Compound & Symmetry & Functional & Result \\
\hline
AgMg2GeTe4 & I-42m, No. 121 & r²SCAN+rVV10 & real part of the relative permittivity at 633 nm 8.1; imaginary part of the dielectric function at 633 nm 4.6 \\
Ca6N3I2Br & P-3m1, No. 164 & r²SCAN with spin–orbit coupling & r2SCAN band gap with spin-orbit coupling 2.58 eV \\
SrRh4Sb2 & P4_2/mnm, No. 136 & DFT-r2SCAN & width of the photon-energy range with hyperbolic dispersion 0.00 eV; average interband contribution to Im(ε) in the 800–2500 nm range 34 \\
Pd2P & Fm-3m & DFT-r2SCAN & unscreened Drude plasma frequency ħω_p 6.79 eV; first (lowest) plasmon energy 19.14 eV; localized surface plasmon resonance quality factor −ε_1/ε_2 at 633 nm 0.90; solar-weighted absorptance of an optically thick sample 34 %; visible light transmittance of a 10 nm film 52 %; average interband contribution to Im(ε) in the 800–2500 nm range 18 \\